Crystal; System; Theory; Remark; Cluster binding energy per atom vs. separated adatoms on the surface (positive = bound) [eV]; Detachment energy of one atom to an isolated adatom [eV]; Formation energy per atom relative to the bulk metal [eV]; Energy released per atom on forming the adsorbed cluster from free gas-phase atoms (positive if exothermic) [eV]; Fragmentation energy into adsorbed clusters of 4 and 2 atoms [eV]; Fragmentation energy into adsorbed clusters of 3 and 3 atoms [eV]
6-atom Zn cluster on α-cristobalite SiO2(101) at 4.9 F nm⁻²; lowest-energy geometry found, no chemical reaction with the support; rev-vdW-DF2; "the same calculation in r2SCAN+rVV10 missed its lab check; a larger cell may hold a lower, longer shape"; 0.13; 0.15; 0.86; 0.24; 0.27; 0.60